{"compound": "Cu3AgV4O12", "space_group": "Im-3", "method": "DFT-PBEsol", "remark": "doubtful: the cell and its end members may not have kept one structure", "ΔE_mix vs. Im-3 CuVO3 and Im-3 AgVO3 [meV/atom]": -42.15}